- Ca<sub>3</sub>Zn (space group Pm-3m), constrained to the Ca<sub>3</sub>Mg lattice: r²SCAN+SOC density of states N(E) averaged over approximately E<sub>F</sub> ± 0.2 eV 1.043 states/eV per atom